First-principles data

| crystal | symmetry | system | functional | result |
|---|---|---|---|---|
| LiBa4B3N6 | R3m | - | r2SCAN | enthalpy of formation -1.2 eV atom⁻¹ |
| KF3 | Pnma | - | r2SCAN+rVV10 | total magnetic moment per atom 0.0 μB/atom |
| Tc3Rh | Pmm2 | - | r2SCAN | total magnetic moment per atom 0.0 μB/atom |
| MgNb$_{3}$O$_{6}$ | C2/m, No. 12 | - | r2SCAN | total magnetic moment per atom 0.1 μB/atom |
| MnV$_{5}$O$_{6}$ | C2/m, No. 12 | - | r2SCAN+U | highest magnetic moment on any atom 4.21 Bohr magnetons; magnetic polarization J 0.19 T; energy by which FM order is favored over the best competing order -257 meV per magnetic atom |
| Na$_{2}$CaGd$_{2}$O$_{5}$ | Cmcm, No. 63 | - | PBE | atomic volume 14 A^3/atom |
| MgCoF6 | R-3 | element: Li | r2SCAN+U | average Li intercalation voltage 6.07 V; specific capacity Q at full Li insertion 131 mAh/g |
| Pt$_{2}$Zn$_{3}$Al | Cmmm, No. 65 | - | r2SCAN | total magnetic moment per atom 0.0 μB/atom |